DFT results

DFT-r2SCAN gives Co3GeMn2 (Cmmm) a formation energy of -0.18 eV per atom.